Simulation summary

DFT-r2SCAN predicts that a Zn atom (bonded to 4 O; 3.84 Å from the defect) at interstitial H (charge -1; as a hydroxyl; nearest metals Zn at 2.4 Å, Zn at 2.5 Å, Zn at 2.5 Å, Zn at 2.8 Å and Zn at 3.1 Å) in amorphous Ga-Zn oxide (Ga:Zn = 1:5) (remark: not checked against measurements; a learned potential made the glass; it may ionize in a larger cell; metals trap two of the electrons, and in HSE06 such forms are almost never as stable as charge +1; without the cell's charged background, about 0.2 eV higher per unit of positive charge; with the core hole its sign may differ) has a Zn 1s BE shift (initial state only) vs. mean Zn BE of the defect-free film of 0.22 eV and a ΔEB(Zn 1s, initial state) with respect to the same site in the defect-free cell of 0.07 eV.